DFT results

According to PET-OMat-S (machine-learned potential), a neutral W antisite on the P site (WP) in a sheet of ClPW (36-atom cell, from the pure elements) has a defect formation energy of 2.69 eV.